1. LaZr2Ni (space group P4/mmm): DFT-r2SCAN crystallographic density D$_x$ 7.189 g/cm3, mean nearest-neighbor separation 2.905 angstrom, cell parameter a 3.300 angstrom, unit-cell parameter c 8.060 angstrom, average of the 5 shortest interatomic distances from the Zr site 2.818 angstrom
2. LiGaSe2 (space group P-4m2): DFT-r2SCAN crystallographic density D$_x$ 4.236 g/cm3, mean nearest-neighbor separation 2.447 angstrom, cell parameter a 3.907 angstrom, unit-cell parameter c 6.023 angstrom, average of the 4 shortest interatomic distances from the Se site 2.467 angstrom; vs measured: LiGaSe2 (Pna21): density = 4.24 g/cm³ (single crystal, calculated from X-ray cell)